Q: What does r2SCAN+rVV10 give for a surface Ni atom (bonded to 5 Si, and to Mg of the adsorbate; 0.1 Å below the adsorbate-free surface's top heavy atom) beside intact adsorbed MgCp2 on clean NiSi(010) surface (indexed in Pnma with b as the shortest axis) (0.89 nm⁻² coverage) (remark: the thin slab distorts; the surface is metastable, as it has a lower form; partly dissociated, with a bond stretched by over 18%; at best metastable, as a reacted form is lower)?
A: The shortest bond length Ni-Si is 2.27 Å, the longest bond length Ni-Si is 2.64 Å and the bond length Ni-Mg (to the adsorbate) is 2.65 Å.